diniobium carbide (Nb2C) (P-3m1), ε_biax = +0.75% in the (10-10) plane
functional: AM05
DOS near EF (about ±0.2 eV): 0.426 states/eV per atom
avg. Fermi velocity vF: 3.664 10⁵ m/s
ΔE vs. the undeformed cell: 0.228 meV per atom
average in-plane stress (tensile positive): 1.865 GPa

In7P4As3 (R3m), ordered, space group R3m, 29% unlike pairs
functional: GFN1-xTB (tight binding)
bulk modulus B: 61 GPa